DFT results

According to derived from Boltzmann transport at a constant relaxation time (r²SCAN's bands fitted to HSE06's, with spin-orbit coupling), and from Boltzmann transport with scattering in proportion to the density of states (r²SCAN's bands fitted to HSE06's, with spin-orbit coupling), nickel hafnium sulfide (NiHf2S4) [C2/m] has a thermopower of the undoped material at 300 K on which the two transport models agree of 0.0 uV/K.

According to r²SCAN+rVV10 with the gap of HSE06, with independent particles, mercury cadmium phosphide (HgCdP4) [C222_1] has an extinction coefficient k of the film at 365 nm of 2.24 and a film RI at 365 nm of 3.86.